Computed values

Formula & Symmetry & System & Theory & Result \\
\hline
TaMoSe4 & Pmma, no. 51 & 2D form, number of layers: 2 & OFR2 & DOS near EF (about ±0.2 eV) 0.574 states/eV per atom \\
PdNi5Se8 & I-4m2, no. 119 & neutral palladium antisite on the selenium site (next to 4 Ni), 28-atom supercell, elemental reference states & DFT (PBEsol) & formation enthalpy 1.7 eV \\